wurtzite ZnS [P63mc] (at 2 GPa) was studied in DD-r2SCANH, where its computed energy gap equals 4.03 eV. As measured, ZnS (2H, P63mc) at ambient pressure has a band gap of 3.91 eV (2 K, gap at Gamma).
Within DFT-PBEsol, orthorhombic Mo2 Nb3 [Fmmm] is found to have a mean density of states in a window of roughly ±0.4 eV centred on E_F of 0.824 states/eV per atom.
Within HISS, rhombohedral Ga3 N7 Sc4 [R3m] is found to have a computed energy gap of 2.28 eV.
Within mTASK, ScInN2 [R-3m] is found to have a computed min. direct gap of 3.538 eV.
Ga5Al3Sb4As4 [Amm2] (-1.5% uniaxial strain along [100]) was studied in DFT-r2SCAN, where its computed min. direct gap equals 0.549 eV.
orthorhombic Cu2 Ge1 S2 Se1 [Imm2] was studied in DFT-HSE06, where its incompressibility equals 69 GPa.
trigonal Al2 Ga3 Sc1 [P-3m1] (on the lattice of YGa3Al2) was studied in DFT-PBEsol, where its mean density of states in a window of roughly ±0.2 eV centred on E_F equals 0.235 states/eV per atom, its Drude ħω_p (c-axis component) equals 3.168 eV and its basal-plane ρλ equals 20.99 10⁻¹⁶ Ω m².
Within DFT-r2SCAN, trigonal K1 Rh1 Se2 [P-3m1] (on the lattice of KRhS2) is found to have a minimum optical phonon frequency ω_min at the Γ point (imaginary modes negative) of 135.8 cm^-1.